Calculated properties

Crystal & Case & Theory & Remark & Initial-state chemical shift of the O 1s binding energy from its mean in the defect-free film [eV] & Initial-state chemical shift of the O 1s XPS binding energy from the same atom's defect-free value [eV] \\
\hline
low-density amorphous structure of InGaZnO$_4$ at 5.24 grams per cubic centimetre & O atom (bonded to 2 In and 1 Ga; 2.95 Å from the defect) at an O vacancy holding two H (charge +2; as one H on metal and a hydroxyl; the missing O was bonded to 2 In and 2 Zn; nearest metals In at 2.0 Å, In at 2.2 Å, Zn at 2.2 Å, Zn at 2.3 Å and Ga at 3.4 Å) & r2SCAN & not checked against measurements; a learned potential made the glass; without the cell's charged background, about 0.2 eV higher per unit of positive charge; with the core hole its sign may differ & 0.45 & 0.10 \\
a-In–Ga–Zn–O with cation ratio In:Ga:Zn = 1:1:2 & O atom (bonded to 1 In, 1 Ga and 2 Zn; to 1 In, 1 Ga and 1 Zn without the defect; 2.76 Å from the defect) at interstitial H (charge -1; as H on metal; nearest metals Zn at 1.7 Å, In at 2.0 Å, Zn at 2.5 Å, Ga at 3.1 Å and Zn at 3.1 Å) & r2SCAN & not checked against measurements; a learned potential made the glass; usually not the lowest form at this charge; without the cell's charged background, about 0.2 eV higher per unit of positive charge; with the core hole its sign may differ & 0.01 & -0.12 \\